{"formula": "BAlSb₂", "sg": "#160", "case": "neutral aluminum vacancy, 28-atom cell", "xc": "DFT (LDA)", "near-Fermi-level density of states (DOS, window half-width ≈ 0.4 eV) [states/eV per atom]": 0.203}
{"formula": "Y4PN3", "sg": "Pm-3m", "xc": "DFT (PBE)", "mean atomic volume [Å³/atom]": 17}
{"formula": "Ta₃TiZn₂Si₂", "sg": "#42", "xc": "AM05", "mean atomic volume [Å³/atom]": 15}
{"formula": "SrSiN2", "sg": "Cmce", "xc": "GLLB-SC", "hole effective mass mh* harmonically averaged over directions [m₀]": 1.091}
{"formula": "Cd₂SbPS₆", "case": "neutral sulfur vacancy (3-fold site) in a sheet, 30-atom cell, from the pure elements", "xc": "SevenNet-l3i5 (machine-learned potential)", "ΔEf [eV]": -0.3}
{"formula": "GaS (gallium(II) sulfide)", "case": "freestanding sheet", "xc": "DFT (LDA)", "ionisation energy [eV]": 5.9}
{"formula": "ZrMoN2", "sg": "P-6m2", "xc": "DFT (PBEsol)", "lowest optical-branch frequency at the BZ center (negative for an imaginary mode) [cm^-1]": 174.3}
{"formula": "Au₃Ag₅", "sg": "#187", "case": "neutral silver vacancy (site 1 of 3), 24-atom cell, Ag-rich", "xc": "PET-OMat-S (machine-learned potential)", "ΔEf [eV]": 0.7}
{"formula": "InAl₂PAs₂ (100) surface", "sg": "#44", "case": "6.1 Å film", "xc": "rSCAN", "EA [eV]": 4.9}
{"formula": "MoGeSi", "sg": "I4mm", "case": "neutral Ge-on-Mo antisite, 27-atom cell, from the pure elements", "xc": "DFT (PBE)", "ΔEf [eV]": 4.5}
{"formula": "4H-silicon carbide (101̄0) surface", "case": "5.4 Å film, hydrogen-capped", "xc": "DFT (PBE)", "EA [eV]": 1.9}
{"formula": "WMoSe2Te2", "sg": "Pm", "xc": "DFT (r2SCAN)", "remark": "doubtful: it includes the strain energy of another functional's geometry", "E_f [eV per atom]": -0.4}